Formula	Symmetry	Case	Functional	Remark	Result
AlTiTaO6	P42nm, tetragonal	neutral Al-site vacancy (V_Al), 36-site supercell	PBEsol	-	net spin magnetisation per cell 1.029 Bohr magnetons; largest atomic spin magnetic moment 0.091 Bohr magnetons
Cd4HfSnO8	P2/m, monoclinic	neutral Cd-site vacancy (V_Cd) (site 2 of 2), 28-site supercell	LC-ωPBE	doubtful	computed widest band gap in the vicinity of the Fermi level 4.683 eV
InGa3N2Sb2	C2	Cd substituting for In, 1 in 4	HSE06	-	substitutional energy 0.70 eV
Pd3Au2Al	C2/m	neutral Au vacancy (site 3 of 3), 36-atom cell	MS-B86bl	-	N(E) within ~0.4 eV of E_F 0.317 states/eV per atom
TlCdSbCl6	P312, trigonal	neutral Cl-site vacancy (V_Cl), 27-site supercell	DSH	doubtful	computed widest band gap in the vicinity of the Fermi level 2.951 eV
Na2TcI6	R-3, rhombohedral	ultrathin sheet, 2-layer	r2SCAN	-	work function 6.09 eV
EuI2	P21/c	-	HSE06	-	computed bandgap energy 3.29 eV
Sc2Mn2CSi2	I4/mmm, tetragonal	-	HSE06	doubtful: it includes the strain energy of another functional's geometry	formation energy per atom -0.47 eV/atom
HNiOF	R3m, rhombohedral	neutral O-site vacancy (V_O), 28-site supercell	DD-PBE0	-	computed widest band gap in the vicinity of the Fermi level 5.048 eV; computed E_gap (HOMO-LUMO) 5.048 eV; net spin magnetisation per cell 14 Bohr magnetons; largest atomic spin magnetic moment 1.757 Bohr magnetons
HgZn2Se3	P3m1, trigonal	-	r2SCAN	-	computed widest band gap in the vicinity of the Fermi level 0.302 eV; computed E_gap (HOMO-LUMO) 0.302 eV
MgCdSeTe	Cc	(010) surface, 4.4 Å film	r2SCAN	-	computed direct band gap 2.970 eV
Rh4Co	C2/m, monoclinic	(001)-oriented surface, 11.2 Å thick film	LDA	doubtful: it includes the strain energy of another functional's geometry	γ_surf 3.06 J/m2
PuB12	Fm-3m, cubic	-	LDA	-	total magnetic moment per atom 0.32 μB per atom
Sc2Cu4Al5Ga	Cmmm	-	PET-OMat-S (machine-learned potential)	-	S-wave velocity of the polycrystalline material 3.670 km s⁻¹; Θ_D (elastic) 481.5 K
Sn2PbTeO4Br2	Amm2, orthorhombic	-	r2SCAN	-	mean atomic volume 19.9 Å³/atom
YScSb2	Pmmn	(010) surface, 12.0 Å film	MGGAC	-	N(E) within ~0.2 eV of E_F 0.078 states/eV per atom
Ruddlesden–Popper Sr3Ti2O7	I4/mmm, tetragonal	K atom occupying a Sr lattice site (K_Sr) (12-fold site), 1 out of 6	r2SCAN	-	substitutional energy 4.90 eV
Na2PdZnO4	P2/m	-	HSEsol	doubtful	direction-averaged hole mass m_h (harmonic mean) 1.312 m_e
NbMo3S4Se4	P-6m2	-	rVV10	-	elastic stiffness constant C33 57.75 GPa; elastic stiffness constant C44 12.07 GPa; Voigt-Reuss-Hill Poisson ratio ν_VRH 0.262
Pd2In3	P-3m1, trigonal	(11-20)-oriented surface, 6.8 Å thick film	SCAN+rVV10	doubtful: it includes the strain energy of another functional's geometry	γ_surf 1.08 J/m2
Ca3W2N6	I4/mmm, tetragonal	-	LDA	doubtful: it includes the strain energy of another functional's geometry	formation energy per atom -1.50 eV/atom
YMnPdSi2	I-4m2	(100) surface, 4.0 Å film	r2SCAN	-	γ_surf 1.43 J/m2
CrB-type YSi	-	Pt atom occupying an Y lattice site (Pt_Y), dopant: Pt, 12.5%	r2SCAN+SOC	-	N(E) within ~0.4 eV of E_F 0.471 states/eV per atom
MgZrTiO5	Cm, monoclinic	neutral Ti on the Zr site (Ti_Zr) (site 1 of 2), 48-site supercell	r2SCAN	-	average outward displacement of the defect's nearest neighbors -0.088 angstrom; maximum atomic displacement in the host lattice 0.166 angstrom